## Si(100)-(2×1)-H with singly H-terminated dimer atoms, reaction Si-H* + MoO2Cl2 → Si-Cl* + MoHO2Cl (ligand's swap with surface hydrogen), surface cell area 1.18 nm²
r²SCAN+rVV10 results
remark: not checked against measurements
pre-reaction adsorption energy, negative when bound: -0.44 eV
E(separated products) − E(separated reactants): 0.55 eV
reaction energy to the adsorbed product state, referenced to the separated reactants, before desorption: 0.06 eV
product desorption energy: 0.49 eV